Calculations on ordered Ga0.5Al0.5As (No. 156) (+2.4% (0001) biaxial strain) with r²SCAN (remark: doubtful) yield a harmonic mean of the directional hole effective masses of 0.180 m_e. Calculations on WMoS2Se2 (P-6m2) with GFN1-xTB (tight binding) (remark: doubtful: it relaxed to a cell whose proportions differ from the given one's by over 8%) yield a harmonic mean of the directional hole effective masses of 1.087 m_e, a G_Hill of 33.04 GPa, a VRH-averaged elastic modulus E of 82.71 GPa, an elastic tensor component C11 of 166.1 GPa and an elastic tensor component C12 of 30.75 GPa. With LAK, we obtain for Al3GaSb2As2 (Fmm2) (+1.6% biaxial strain in the (001) plane, other dimensions held) a harmonic mean of the directional hole effective masses of 0.183 m_e. With GGA-PBEsol, we obtain for Si8CGe7 (No. 5) (+0.75% (001) biaxial strain) (remark: doubtful: the gap is so narrow that the bands may be inverted) a harmonic mean of the directional hole effective masses of 0.186 m_e.